AlNbF₃ (Pm3̄m, No. 221) (at the lattice parameters of NbGaF₃) was studied in rev-vdW-DF2, where its mean density of states in a window of roughly ±0.2 eV centred on E_F equals 1.247 states/eV per atom.
anatase titanium dioxide (-0.5% axial strain in the [100] direction) was studied in DFT (PBEsol), where its lowest photon energy hν with α ≥ 10 μm⁻¹ equals 3.065 eV, its refractive index at a wavelength of 589 nm equals 2.774, its extinction coefficient κ (λ = 589 nm) equals 0.000, its refractive index at a wavelength of 193 nm equals 2.251 and its extinction coefficient κ (λ = 193 nm) equals 0.886. In the lab, unstrained TiO2 (anatase, I41/amd) shows a refractive index of 2.55 (in air).
Within rVV10, C2H6N4Se2 (P21/c) (at 1.5 GPa) (remark: without LO-TO splitting) is found to have a highest phonon wavenumber at q = 0 (without LO–TO splitting) of 3263 cm^-1.
Within HSE06 hybrid DFT, Mn₂CdMgTe₄ (R3m, No. 160) (remark: not the ground state) is found to have an enthalpy of formation of -0.77 eV/atom.